AlScO$_3$ (space group P3m1, no. 156), at p = 4.5 GPa by GGA-PBEsol => hole mass (harmonic mean over directions) 1.384 m_e